First-principles data

When Pt4Al3In3 (Cm) is calculated with DFT-r2SCAN, the mean distance from In to its 6 nearest neighbours is 2.803 Å and the mean distance from Al to its 6 nearest neighbours is 2.668 Å.